Calculated properties

* HNMe2 adsorbed on bare amorphous InGaZnO4, non-dissociative adsorption, θ = 0.86 nm⁻²: r²SCAN+rVV10 (remark: one small patch, and a learned potential made the glass) shortest bond from adsorbate N to surface Zn 2.04 Å, shortest hydrogen bond (N-H···O, from the adsorbate's H to the acceptor) 2.04 Å, largest change in C-N bond length on adsorption 0.026 Å, largest change in N-H bond length on adsorption 0.017 Å, largest change in C-H bond length on adsorption -0.010 Å
* the 180° domain wall on (10-10) in wurtzite Zn0.833Ca0.167O, the zigzag inversion boundary IDB*, one random arrangement of 216 sites: r²SCAN+rVV10 (remark: not checked against measurements; the path didn't fully converge) mean barrier for the wall to move one step, held flat 207 mJ/m²
* amorphous In-Ga oxide (In:Ga = 2:1), Ga atom (bonded to 6 O; 3.69 Å from the defect) at interstitial H (charge +1; as a hydroxyl; nearest metals Ga at 2.5 Å, Ga at 2.6 Å, Ga at 2.6 Å, In at 2.8 Å and In at 2.9 Å): LAK on r²SCAN geometries (remark: such values missed their lab check; a learned potential made the glass) quadrupole coupling C_Q of ⁷¹Ga 24.2 MHz
* gas-phase ion-pair formation e⁻ + Co(allyl)(CO) → Co(CO)⁺ + allyl⁻ + e⁻: CCSD(T)//ωB97X-D3(BJ) (remark: not checked against measurements) thermochemical threshold energy at 0 K 9.32 eV
* amorphous HfO<sub>2</sub> with 6.7 OH/nm², methoxo(methyl)bis(methylcyclopentadienyl)hafnium adsorbed on a full inhibitor layer of (dimethylamino)trimethylsilane (bound by SiMe3(NMe2) + H* → SiC3H9* + C2H7N; 2.5 per nm²), surface cell area 1.19 nm², p = 10 Pa: transition-state theory on HSE06-D3(BJ)//r²SCAN+rVV10 (remark: not checked against measurements; one patch of a glass that a learned potential made; with estimated vibrations) log10 of the equilibrium fractional coverage by the intact molecule, ignoring reactions (250 °C) -6.8
* metal-insulator-metal stack (amorphous Ta<sub>2</sub>O<sub>5</sub>, TiN(001) electrodes), O atom (bonded to 1 Ta at 1.85 Å and 1 Ti at 1.93 Å with an angle of 107°; 2.0 Å into the amorphous Ta2O5 from the electrode's outer plane) in a stack: DFT-r2SCAN (remark: one small model of the interface) Bader charge of O (ground state) -1.12 e, gain of electrons on the atom with a core hole (in the bands within about 1 eV of the Fermi level) -0.01
* clean W(110), tetrakis(dimethylamido)molybdenum adsorbed on a full inhibitor layer of bis(dimethylamino)dimethylsilane (bound by SiMe2(NMe2)2 → SiC4H12N* + C2H6N*; 1.3 per nm²), surface cell area 1.48 nm², p = 10 Pa: transition-state theory on optB88-vdW//r²SCAN+rVV10 (remark: not checked against measurements; with estimated vibrations) log10 of the equilibrium fractional coverage by the intact molecule, ignoring reactions (250 °C) -7.5
* pristine (001) facet of C54-type TiSi<sub>2</sub>, S atom (in SH; bonded to H, and to Si and Ti of the surface) of reacted H2S (split into SH (on Si and Ti) and H (on Si and Ti)), surface concentration Γ = 0.64 nm⁻²: RPBE ΔSCF on r²SCAN+rVV10 geometries (remark: not checked against measurements; the thin slab distorts; the surface is metastable, as it has a lower form; other products may be lower) core-level S 2p3/2 binding-energy shift (relative to S bonded to 2 H in gaseous H2S, after adding the adsorbate-free surface's work function) -4.03 eV
* amorphous In-Ga-Zn oxide (In:Ga:Zn = 1:3:2), In atom (neighbours O at 2.10, 2.10, 2.23, 2.24, 2.40 and 2.44 Å; nearest metal Ga at 3.07 Å; 3.75 Å from the defect) at an O vacancy (charge +1; the missing O was bonded to 1 In and 3 Ga; nearest metals Ga at 1.6 Å, Ga at 1.8 Å, Ga at 2.3 Å, In at 2.4 Å and Ga at 3.2 Å): LAK on r²SCAN geometries (remark: not checked against measurements; a learned potential made the glass; the isotropic part lacks core polarization; this form is never the stable one in HSE06) isotropic ¹¹⁵In hyperfine coupling 41.7 MHz, principal ¹¹⁵In hyperfine value (smallest in size) 40.9 MHz, principal ¹¹⁵In hyperfine value (middle in size) 41.0 MHz, principal ¹¹⁵In hyperfine value (largest in size) 43.0 MHz
* BuSH adsorbed on amorphous SiO2 with 4.1 F per nm², non-dissociative adsorption, θ = 0.69 nm⁻²: HSE06-D3//r²SCAN+rVV10 (remark: not checked against measurements; one small patch, and a learned potential made the glass; the surface is metastable, as it has a lower form) adsorption energy (negative if bound) -0.73 eV
* 1T-HfS<sub>2</sub> monolayer, free-standing, with one top-side S point vacancy and one W atom: RPBE on r²SCAN+rVV10 geometries (remark: not checked against measurements; assumes that the spin changes freely) barrier to pass through the sheet from where it lands (from above) 1.93 eV, barrier to pass through the sheet from where it lands (from below) 2.13 eV
* the aqueous cleavage of the Ge-Si bond of Ge(SiH3)2F-SiH3 (a cluster model of SiGe) by HF2⁻, 3 further explicit waters, etchant at 1 mol/L, direct path with no adduct: PBE0-D3(BJ)/SMD//B3LYP-D4 (remark: this method missed its lab check; the change with temperature is unreliable; ωB97M-V's barriers for Ge and SiGe are far above those from measured etch rates) log10 of the Eyring rate per bond in s⁻¹ (80 °C, 1 mol/L of etchant) -11.3
* F-terminated bixbyite In<sub>2</sub>O<sub>3</sub>(111) (3.4 F nm⁻²), reaction InI* + F* + HI(g) → InI2* + HF(g) at a top In atom (originally bonded to 3 O and 3 F), 1.78 nm² surface cell: HSE06-D3(BJ)//r²SCAN+rVV10 (remark: not checked against measurements; a state may be metastable) reaction energy of the ligand's uptake -0.75 eV
* zinc-blende GeSi in F-43m, substitutional Al impurity at the Ge site (AlGe), ordered cell, defect charge -1: DFT-r2SCAN displacement of Al from the lattice site 0.00 Å
* gaseous MnH(CO)2, name: dicarbonylhydridomanganese: B2GP-PLYP-D3(BJ)//ωB97X-D3(BJ) (remark: a ground state's spin is unsure; spin-contaminated) electronic energy of the triplet relative to the quintet -0.12 eV
* the reaction Me-amd* + HCOOH* → HMe-amd* + HCOO* on Rh(111), HMe-amd: N,N'-dimethylacetamidine, Me-amd: N,N'-dimethylacetamidinate: harmonic transition-state theory on rev-vdW-DF2 (remark: this method missed its lab check on barriers) log10 of the forward rate constant in s⁻¹ (200 °C, per site at unit coverages) 9.5, log10 of the forward rate constant in s⁻¹ (300 °C, per site at unit coverages) 9.9, log10 of the forward rate constant in s⁻¹ (400 °C, per site at unit coverages) 10.2, log10 of the backward rate constant in s⁻¹ (300 °C, per site at unit coverages) 7.7
* Ni + Nb system (two neutral atoms in free space), lowest-energy spin-unrestricted solution found: scalar-relativistic r²SCAN expectation value of S² (0.25 Å apart) 0.75, expectation value of S² (0.3 Å apart) 0.76, expectation value of S² (0.35 Å apart) 0.76, expectation value of S² (0.4 Å apart) 0.75, expectation value of S² (0.45 Å apart) 0.76, expectation value of S² (0.5 Å apart) 0.76
* O<sub>3</sub>* on hexagonal La<sub>2</sub>O<sub>3</sub>(0001) hydroxylated to 10.0 OH per nm², non-dissociative adsorption, θ = 0.83 nm⁻²: r²SCAN+rVV10 (remark: not checked against measurements; one of several forms of this termination; the surface is metastable, as it has a lower form) adsorption energy (negative if bound) -1.47 eV
* Mg-doped wurtzite ZnO with Mg on 50% of cation sites, (0001) monodomain film, in-plane biaxial strain -2%, a single quasi-random Zn<sub>24</sub>Mg<sub>24</sub>O<sub>48</sub> configuration: DFT (LDA) (remark: not checked against measurements) piezoelectric constant e33 1.23 C/m², piezoelectric constant e31 -0.74 C/m², piezoelectric constant e15 -0.58 C/m², piezoelectric constant e31,f of a clamped film -1.34 C/m²
* wurtzite BeO in P6<sub>3</sub>mc, substitutional Y impurity at the Be site (YBe): DFT-HSE06 (remark: the carriers may be the host's own; this method missed its lab check) highest stable charge 1 e
* amorphous In-Zn mixed oxide with a molar In-to-Zn ratio of 5:1, O atom (bonded to 3 In at 2.00 to 2.09 Å), sample 2, generated by quenching, no defect introduced: r²SCAN with semicore states (remark: such values missed their lab check; a learned potential made the glass) quadrupole coupling C_Q of ¹⁷O 4.40 MHz
* Sc–O bond cleavage in Sc(OH)<sub>2</sub>(H<sub>2</sub>O)-OSc(OH)<sub>2</sub>(H<sub>2</sub>O) (a cluster model of Sc<sub>2</sub>O<sub>3</sub>) by F⁻ in aqueous solution, 3 additional explicit water molecules, 1 M etchant, pathway in which the metal first binds the incoming group: r²SCAN-D4/SMD//B3LYP-D4 (remark: this method missed its lab check; the change with temperature is unreliable; the metal has fewer neighbors than in many solids, so may react far more easily than its film; the metal may hold too few waters; ωB97M-V's barriers on metals are below measured ones; forms with a further bridge, which can be much lower, were left out) log10 of the Eyring rate per bond in s⁻¹ (80 °C, 1 mol/L of etchant) 6.8
* AlCl3 adsorbed on the bare (111) facet of Pd, adsorbed without dissociation, 0.95/nm²: r²SCAN+rVV10 shortest bond from adsorbate Cl to surface Pd 2.62 Å, shortest bond from adsorbate Al to surface Pd 2.53 Å, largest change in Al-Cl bond length on adsorption 0.109 Å
* gas-phase reaction Zn(dmap)2 + H2O → Zn(OH)(dmap) + Hdmap, dmap: 1-dimethylamino-2-propoxo: transition-state theory on CCSD(T)//PBE0-D3(BJ) (remark: not checked against measurements; the saddle lies below the separated products; the reactants first form a complex; the barrier from the reactants' complex may be much higher) log10 of the rate per molecule in s⁻¹ under 100 Pa of the co-reactant (200 °C) 3.1, log10 of the rate per molecule in s⁻¹ under 100 Pa of the co-reactant (300 °C) 4.3, log10 of the rate per molecule in s⁻¹ under 100 Pa of the co-reactant (400 °C) 4.3